DFT results

TiNbCN (space group P4/mmm) was studied in LDA (VWN), where its density of states within about 0.2 eV of the Fermi level equals 0.378 states/eV per atom and its mean Fermi velocity equals 7.236 10⁵ m/s.